Computed values

Compound, Space group, Method, Remark, Result
monoclinic Sc2Ir2Ga3Ge, "Cm, monoclinic", r2SCAN, -, interband ε2 (3 eV) 14; interband ε2 (5 eV) 9.8
SnV3S6, P63/mcm, r2SCAN, -, energy above hull 75 meV/atom; cohesive energy 4.48 eV/atom; density 3.90 g/cm³; formation energy with spin-orbit coupling -0.982 eV/atom
tetragonal CrNi9Al2, "P4/mmm, tetragonal", r2SCAN, "metallic, and in good metals electrons carry most of the heat", bulk over shear modulus 1.96; longitudinal sound speed 6.48 km/s; transverse sound speed 3.57 km/s; mean sound speed 3.98 km/s; Debye temperature 534 K; minimum lattice thermal conductivity 1.5 W/(m K)
rhombohedral K3Tl3ZnF8, "R-3m, rhombohedral", r2SCAN, -, mean electron effective mass 1.20 electron masses
trigonal CaI2, "P-3m1, trigonal", r2SCAN+rVV10, -, mean Bader charge (Ca) 1.52 e; mean Bader charge (I) -0.76 e
hexagonal ScCo5, "P6/mmm, hexagonal", r2SCAN, -, log moment slope with log volume 0.65; hydrostatic bulk modulus 162 GPa
tetragonal Sr2Au4In2Ga, "I4/mmm, tetragonal", r2SCAN, -, "electrons per atom (filled shells, Au 5d) 9.7; band centre from the Fermi level (filled shells, Au 5d) -4.72 eV; electrons per atom (filled shells, In 5s) 1.4; band centre from the Fermi level (filled shells, In 5s) -5.36 eV; electrons per atom (filled shells, In 5p) 2.4; band centre from the Fermi level (filled shells, In 5p) -3.01 eV"
tetragonal HfCr3Pt12, "P4/mmm, tetragonal", r2SCAN, -, states at Fermi level with spin-orbit coupling 1.12 per eV per atom; cohesive energy with spin-orbit coupling 5.41 eV/atom